Calculated properties

BaOsSi in No. 129; DFT (PBEsol); formation energy from the elements: -0.38 eV/atom
CaCu5-type LaCu5 in P6/mmm; r2SCAN meta-GGA; formation energy from the elements: -0.14 eV/atom; vs measured: formation enthalpy = -75.7 kJ/mol (298 K)
Ti4CuN2 in Cmcm; r2SCAN meta-GGA; formation energy from the elements: -1.25 eV/atom
Hf2InC MAX phase in No. 194; r2SCAN meta-GGA; formation energy from the elements: -0.83 eV/atom
Ce2ThS3 in No. 164; r2SCAN meta-GGA; formation energy from the elements: -2.24 eV/atom
CaRhBi2 in No. 129; r2SCAN meta-GGA; formation energy from the elements: -0.55 eV/atom
Cu2InGaTe4 in No. 82; HSE06+D3; formation energy from the elements: -0.33 eV/atom
ZnAl2 in P-3m1; r2SCAN meta-GGA; formation energy from the elements: 0.03 eV/atom
Sc4Pd2In5 in No. 10; r2SCAN meta-GGA; formation energy from the elements: -0.66 eV/atom
half-Heusler TiFeSb; vdW-DF-cx; formation energy from the elements: -0.38 eV/atom
GeP2Se6 in No. 146; r2SCAN+rVV10; formation energy from the elements: -0.13 eV/atom
ScZr4Te8 in No. 12; r2SCAN meta-GGA; formation energy from the elements: -1.15 eV/atom
TmMg3Au2 in No. 26; r2SCAN meta-GGA; formation energy from the elements: -0.63 eV/atom
Sc3HfO in P4/mmm; r2SCAN+rVV10; formation energy from the elements: -1.18 eV/atom
Li11ZrSb5 in No. 8; r2SCAN meta-GGA; formation energy from the elements: -0.71 eV/atom
Zr5As2Te4 in No. 166; r2SCAN+rVV10; formation energy from the elements: -1.17 eV/atom
Al8SbAs7 in F-43m; r2SCANh; formation energy from the elements: -0.59 eV/atom
Sc5Rh in No. 12; r2SCAN meta-GGA; formation energy from the elements: -0.33 eV/atom
AsI7 in P-421m; r2SCAN+rVV10; formation energy from the elements: -0.02 eV/atom
MnZrO3 in No. 148; r2SCAN meta-GGA; formation energy from the elements: -2.95 eV/atom
baddeleyite-type TaON; r2SCAN+rVV10; formation energy from the elements: -2.24 eV/atom
GdAuTe2 in No. 12; r2SCAN meta-GGA; formation energy from the elements: -0.97 eV/atom
Sr2Bi4Ti5O18 in No. 1; r2SCAN+rVV10; formation energy from the elements: -2.76 eV/atom
Sc4SbS2 in No. 12; r2SCAN+rVV10; formation energy from the elements: -1.45 eV/atom
η-W6Fe6C; r2SCAN meta-GGA; formation energy from the elements: 0.05 eV/atom
As4Se5 in P21; r2SCAN+rVV10; formation energy from the elements: -0.08 eV/atom
CuMg2AlTe4 in No. 121; r2SCAN meta-GGA; formation energy from the elements: -0.72 eV/atom
zircon-type LaVO4; r2SCAN meta-GGA; formation energy from the elements: -3.29 eV/atom
Ca4YTe5 in No. 139; r2SCAN+rVV10; formation energy from the elements: -1.84 eV/atom
Mg4ZnSe5 in No. 4; r2SCAN meta-GGA; formation energy from the elements: -1.34 eV/atom
Zr2PbC in P63/mmc; r2SCAN meta-GGA; formation energy from the elements: -0.79 eV/atom
CuCrTe2 in R3m; r2SCAN meta-GGA; formation energy from the elements: -0.30 eV/atom